DFT results

| Crystal | Case | Theory | Remark | Result |
|---|---|---|---|---|
| elementary step CH2C(O)CHC(CH2)O* → CH2C(O)CHC(CH)O* + H* on CO-covered Ru(0001) with 3.9 preadsorbed CO per nm² | simulation cell of 1.02 nm² in the surface plane | optB88-vdW//rev-vdW-DF2 | the same calculation in rev-vdW-DF2 missed its lab check on clean surfaces' barriers | activation barrier from the adsorbed reactant 1.11 eV; reverse activation barrier from the separately adsorbed products 0.64 eV; energy of the transition state less that on the clean surface, both relative to the gas 0.26 eV |
| SiClI_ads → SiCl_ads + I_ads on silicon-terminated NbSi2(10-12) | - | optB88-vdW//rev-vdW-DF2 | the same calculation in rev-vdW-DF2 missed its lab check; the saddle has no imaginary mode on a rigid slab; the surface itself rearranges; the top lies below the separated reactants or products | activation barrier from the adsorbed reactant -0.04 eV |
| the reaction CH2C(CH2)NCCH2* → CH2C(CH2)N* + CH2C* on Al-terminated θ-CuAl2(001) | - | RPBE//rev-vdW-DF2 | the surface itself rearranges | activation barrier from the adsorbed reactant 1.13 eV |
| scission of a ring bond in cyclo[CH(O)CHCHCHCH]*, yielding CHCHCHCHCHO*, on Rh(111) | - | r2SCAN+rVV10//rev-vdW-DF2 | the same calculation in rev-vdW-DF2 missed its lab check; the slab's lower magnetic state isn't used | activation barrier from the adsorbed reactant 0.69 eV |
| reaction CH3NC(CH2)NCH3* → CH3NCCH2* + CH3N* on Si-terminated IrSi(011) (axes b < a < c) | - | optB88-vdW//rev-vdW-DF2 | the same calculation in rev-vdW-DF2 missed its lab check | activation barrier from the adsorbed reactant 1.19 eV |
| reaction Hf(N(CH3)2)3N* → Hf(N(CH3)2)3* + N* on Hf/N-terminated HfN(100) | - | r2SCAN+rVV10//rev-vdW-DF2 | the same calculation in rev-vdW-DF2 missed its lab check; the program warned about an electronic state | activation barrier from the adsorbed reactant 3.04 eV |
| reaction Mo(CH2CHCH2)Cp(CO)* → MoCp(CO)* + CH2CHCH2* on Mo(111) | - | rev-vdW-DF2 | this method missed its lab check; further bonds break past the saddle | activation barrier from the adsorbed reactant 0.43 eV |
| the reaction cyclo[CH(SiCl2)CHCHCHCH]* → cyclo[CH(SiCl)CHCHCHCH]* + Cl* on Si-terminated TaSi2(10-12) | - | optB88-vdW//rev-vdW-DF2 | the same calculation in rev-vdW-DF2 missed its lab check | activation barrier from the adsorbed reactant 0.34 eV |
| breakdown of CHNH already adsorbed on Al/Sc-terminated Al3Sc(111) into CH* and NH* | - | RPBE//rev-vdW-DF2 | - | activation barrier from the adsorbed reactant 0.82 eV |
| Ta(NH)Br3* → TaBr3* + NH* on TaN(10-11) (ε phase, N-term.) | - | r2SCAN+rVV10//rev-vdW-DF2 | the same calculation in rev-vdW-DF2 missed its lab check; the saddle has no imaginary mode on a rigid slab; the barrier may be too low, as DFT didn't follow the whole path | activation barrier from the adsorbed reactant 0.59 eV |
| N(CH3)2 transfer from Al(N(CH3)2)3F* to the Al-terminated Al3Ti(110) surface to give Al(N(CH3)2)2F* and N(CH3)2* | - | RPBE//rev-vdW-DF2 | - | activation barrier from the adsorbed reactant 0.39 eV |
| MoO(NH2)* dissociation to MoO* + NH2* on β-Mo2N(001) (Mo/N termination) | - | r2SCAN+rVV10//rev-vdW-DF2 | the same calculation in rev-vdW-DF2 missed its lab check | activation barrier from the adsorbed reactant 1.42 eV |
| CCHCHCHC(a) → CHCHCHC(a) + C(a), Mo3Si(110), Si termination | - | rev-vdW-DF2 | this method missed its lab check; the barrier may be too low, as DFT didn't follow the whole path | activation barrier from the adsorbed reactant 1.53 eV |
| the reaction Rh(Cp)* → Rh(cyclo[CCHCHCHCH])* + H* on Al/Rh-terminated RhAl(110) | - | optB88-vdW//rev-vdW-DF2 | the same calculation in rev-vdW-DF2 missed its lab check | activation barrier from the adsorbed reactant 1.47 eV |
| CH2C(O)CHN(CH2)CH2O* → CH2NCHC(CH2)O* + HCHO* on Cu(111) | - | rev-vdW-DF2 | this method missed its lab check | activation barrier from the adsorbed reactant 0.93 eV |
| O2* dissociation to 2 O* on Ir(211) | - | r2SCAN+rVV10//rev-vdW-DF2 | the same calculation in rev-vdW-DF2 missed its lab check; it probably has a faster way to split | activation barrier from the adsorbed reactant 0.04 eV; energy of the transition state relative to the gas-phase reactant -2.49 eV |